DFT results

The (11-20) surface of CuAl3 in R-3m (7.0 Å film) was studied in EAM (force field), where its γ_surf equals 1.17 J/m^2. The (10-10) surface of Y3RhGa3Si2 in P-62m (11.8 Å film) was studied in PBEsol, where its γ_surf equals 1.38 J/m^2. Within vdW-DF3-opt1, the (0 0 1) face of orthorhombic BaSe3 (barium triselenide) in Cmcm (t_film = 5.8 Å) (remark: doubtful: it includes the strain energy of another functional's geometry) is found to have a γ_surf of 0.31 J/m^2. The (1 1 0) face of orthorhombic Li2SiO3 (lithium metasilicate) in Cmc21 (t_film = 9.3 Å) was studied in SevenNet-l3i5 (machine-learned potential), where its γ_surf equals 0.91 J/m^2. The (100) surface of YVGe in P4/nmm (7.7 Å film) was studied in r2SCAN (remark: doubtful), where its γ_surf equals 1.67 J/m^2. The (1 0 0) face of monoclinic Hf2TiN3 in P21/m (t_film = 10.8 Å) was studied in PET-OMAD-S (machine-learned potential), where its γ_surf equals 2.79 J/m^2. The (11-20) face of rhombohedral Y4Ag2InGa in R-3m (t_film = 10.2 Å) was studied in PET-OMAD-S (machine-learned potential), where its γ_surf equals 0.96 J/m^2. Within SG4, the (1 0 0) face of orthorhombic Ba6Mg2In in Fmmm (t_film = 6.1 Å) (remark: doubtful: it includes the strain energy of another functional's geometry) is found to have a γ_surf of 0.40 J/m^2. Within r2SCAN, the (101) surface of Ca4SnP in P4/mmm (4.1 Å film) is found to have a γ_surf of 0.54 J/m^2. The (1 0 0) face of orthorhombic ZrIrAs in Imm2 (t_film = 6.2 Å) was studied in vdW-DF-cx (remark: doubtful: it includes the strain energy of another functional's geometry), where its γ_surf equals 1.97 J/m^2. The (100) surface of TbIr2Si2 in I4/mmm (6.1 Å film) was studied in PBEsol, where its γ_surf equals 2.30 J/m^2. The (11-20) face of hexagonal CrRu3 in P-6m2 (t_film = 8.0 Å) was studied in r2SCAN+rVV10, where its γ_surf equals 3.50 J/m^2.